Simulation summary

Crystal, Space group, System, Method, Result, observed
Ta₆C₅, C2/m, -1% equibiaxial strain in (001), PBEsol, electronic DOS in a window of about ±0.4 eV centered on the Fermi energy 0.314 states/eV per atom; strain-induced change in total energy 3.949 meV atom⁻¹; mean in-plane normal stress in the tension-positive convention -5.526 GPa, -
Heusler Co2MnGa, Fm-3m, +2% biaxial strain in the (111) plane, r2SCAN, electronic DOS in a window of about ±0.2 eV centered on the Fermi energy 0.814 states/eV per atom; mean carrier speed at the Fermi energy 2.247 10⁵ m/s; spin polarisation near the Fermi level -5.68 %; largest on-site spin moment 3.093 Bohr magnetons; strain-induced change in total energy 12.45 meV atom⁻¹; mean in-plane normal stress in the tension-positive convention 7.918 GPa, "unstrained Co2MnGa (L21, Fm-3m): ordered moment 3 μB (for Mn)"
HfNi₂Si₂, I4/mmm, -, HSE06, electronic DOS in a window of about ±0.2 eV centered on the Fermi energy 0.339 states/eV per atom, -
CdHgBe5S7, R3m, -, PET-OMAD-S+D3(BJ) (machine-learned potential), C44 35.07 GPa; VRH Poisson's ratio 0.289; isotropic aggregate V_P 5.664 km/s; polycrystalline shear wave velocity 3.087 km/s; Debye temperature from elastic constants 404.1 K, -